Calculated properties

Task: estimate the hybrid DFT (HSE06) result for NbCrTe5 (space group P21/m) (remark: doubtful: it includes the strain energy of another functional's geometry).
Answer: E_form -0.4 eV per atom

Q: What does DFT (LDA) give for MgRh2Si (space group Fm-3m) (remark: doubtful: it includes the strain energy of another functional's geometry)?
A: The E_form is -0.8 eV per atom.

Task: estimate the r2SCAN+SOC result for YAlSi2 (space group P-3m1) (remark: doubtful: it includes the strain energy of another functional's geometry).
Answer: E_form -0.5 eV per atom

Task: estimate the PET-OMat-S (machine-learned potential) result for Na4MgZnCl4Br4 (space group Immm).
Answer: E_form -1.7 eV per atom

Task: estimate the DFT (PBEsol) result for Sc3CP (space group No. 63).
Answer: E_form -1.0 eV per atom

Task: estimate the hybrid DFT (HSE06) result for ScPdP (space group No. 62) (remark: doubtful: it includes the strain energy of another functional's geometry).
Answer: E_form -1.5 eV per atom

Task: estimate the mBEEF result for TiAl (space group No. 51) (remark: doubtful: it includes the strain energy of another functional's geometry).
Answer: E_form -0.3 eV per atom
Experiment gives TiAl (P4/mmm) a formation enthalpy of -73 kJ/mol (from fcc Al and alpha-Ti).

Task: estimate the PET-OMat-S (machine-learned potential) result for Cr4AgZnSe8 (space group F-43m).
Answer: E_form -0.5 eV per atom

Q: What does rVV10 give for ZrSn4S10 (space group No. 12)?
A: The E_form is -0.7 eV per atom.

Q: What does optB86b-vdW give for ordered CaCuP0.5As0.5 (space group No. 187) (remark: doubtful: it includes the strain energy of another functional's geometry)?
A: The E_form is -0.9 eV per atom.

Q: What does DFT (PBEsol) give for Co5NiCu (space group No. 160)?
A: The E_form is 0.0 eV per atom.

Task: estimate the SOGGA result for RbMgAgTe2 (space group No. 119).
Answer: E_form -0.7 eV per atom

Task: estimate the PET-OMAD-S (machine-learned potential) result for Zr3Sn (space group No. 221).
Answer: E_form -0.5 eV per atom

Q: What does hybrid DFT (HSE06) give for Rh6Al6Si2Ge (space group No. 148)?
A: The E_form is -0.9 eV per atom.

Task: estimate the hybrid DFT (HSE06) result for Ir2BiSbSe2 (space group No. 4).
Answer: E_form -0.6 eV per atom

Q: What does DFT (r2SCAN) give for AlBP2 (space group Pmn21)?
A: The E_form is -0.4 eV per atom.

Q: What does hybrid DFT (HSE06) give for Sc5Au4In (space group P4/mmm) (remark: doubtful: it includes the strain energy of another functional's geometry)?
A: The E_form is -0.8 eV per atom.

Task: estimate the WC result for AuCuIn4 (space group P4/mmm) (remark: doubtful: it includes the strain energy of another functional's geometry).
Answer: E_form -0.1 eV per atom

Task: estimate the r2SCAN+D3(BJ) result for Ta5Se2 (space group No. 139).
Answer: E_form -0.5 eV per atom

Task: estimate the hybrid DFT (HSE06) result for MnFe4PtNi2 (space group No. 8) (remark: doubtful: it includes the strain energy of another functional's geometry).
Answer: E_form -0.2 eV per atom

Task: estimate the MACE-MPA-0+D3(BJ) (machine-learned potential) result for 6H-PbI2.
Answer: E_form -1.0 eV per atom
As measured, PbI2 (P-3m1) has a formation enthalpy of -175 kJ/mol (298 K).

Q: What does hybrid DFT (HSE06) give for BaYCuSe3 (space group No. 11)?
A: The E_form is -1.8 eV per atom.

Q: What does DFT (LDA) give for TiMnRh2 (space group P4/mmm) (remark: doubtful: it includes the strain energy of another functional's geometry)?
A: The E_form is -0.4 eV per atom.

Task: estimate the r2SCAN+SOC result for MgZr3 (space group No. 59).
Answer: E_form 0.0 eV per atom